| Formula | Symmetry | System | Theory | Remark | Theoretical EP at the smallest direct gap [eV] |
|---|---|---|---|---|---|
| CoGa2O4 | Fd-3m | gap: HSE06, wavelength: 589, thickness: 500 | r2SCAN | - | 0.00 |
| KYSiS4 | P2_1, no. 4 | gap: HSE06, wavelength: 589, thickness: 500 | r2SCAN | - | 0.01 |
| LaNiB3O7 | Cmme, no. 67 | gap: HSE06, wavelength: 589, thickness: 500 | r2SCAN+U | - | 0.02 |
| FeIn(BO3)2 | R-3, no. 148 | gap: HSE06, wavelength: 589, thickness: 500 | r2SCAN+U | - | 0.03 |
| orthorhombic antiperovskite Ca3GeO | Pnma, no. 62 | gap: HSE06, wavelength: 589, thickness: 500 | r2SCAN+rVV10 | - | 2.62 |
| Nd2PdO4 | Cmce, no. 64 | gap: HSE06, wavelength: 589, thickness: 500 | r2SCAN | 4f levels left out | 0.00 |
| magnesium orthotellurate | R-3, no. 148 | gap: HSE06, wavelength: 589, thickness: 500 | r2SCAN | - | 0.00 |
| B4C | Cm | gap: HSE06, wavelength: 589, thickness: 500 | r2SCAN | - | 0.02 |
| AgHg2GaTe4 | I-42m, no. 121 | gap: HSE06, wavelength: 589, thickness: 500 | r2SCAN+rVV10 | - | 3.32 |
| LiMgGaF6 | P42nm | gap: HSE06, wavelength: 589, thickness: 500 | r2SCAN+rVV10 | - | 0.00 |
| Mg15SnB144N16 | R3m, no. 160 | gap: HSE06, wavelength: 589, thickness: 500 | r2SCAN | - | 0.00 |
| rutile tin(IV) oxide | - | gap: G0W0, wavelength: 589, thickness: 500 | r2SCAN | - | 0.00 |
| ordered AgInSe0.5S1.5 | C2, no. 5 | gap: HSE06, wavelength: 589, thickness: 500 | r2SCAN | - | 1.86 |
| BaAl2Se4 | Cccm, no. 66 | gap: HSE06, wavelength: 589, thickness: 500 | r2SCAN | - | 0.00 |
| LiSrSb | Pnma | gap: HSE06, wavelength: 589, thickness: 500 | r2SCAN | - | 0.00 |
| chalcopyrite MgSiP2 | I-42d | gap: HSE06, wavelength: 589, thickness: 500 | r2SCAN | - | 0.00 |
| beta-TaON | P21/c | gap: G0W0, wavelength: 589, thickness: 500 | r2SCAN | - | 0.45 |
| ordered inverse spinel manganese orthotitanate | - | gap: HSE06, wavelength: 589, thickness: 500 | r2SCAN+U | - | 0.05 |
| Sr4ZrN4 | P-1, no. 2 | gap: G0W0, wavelength: 589, thickness: 500 | r2SCAN | - | 0.03 |
| BaCuScS3 | Cmcm | gap: HSE06, wavelength: 589, thickness: 500 | r2SCAN | - | 0.01 |
| In3GaP4 | P-43m | gap: HSE06, wavelength: 589, thickness: 500 | r2SCAN | - | 12.88 |
| ZrCuSiAs-type LaZnAsO | P4/nmm | gap: HSE06, wavelength: 589, thickness: 500 | r2SCAN | - | 0.00 |
| potassium lanthanum sulfide | R-3m, no. 166 | gap: HSE06, wavelength: 589, thickness: 500 | r2SCAN | - | 1.46 |
| Ag3AsSe4 | Pmn2_1, no. 31 | gap: HSE06, wavelength: 589, thickness: 500 | r2SCAN | - | 1.01 |